Calculated properties

- gadolinium disulfide [P21/c, no. 14], absolute temperature 300 K: r2SCAN 50% thermal conductivity accumulation frequency at 100 nm grain size 65 cm-1, 90% thermal conductivity accumulation frequency at 100 nm grain size 155 cm-1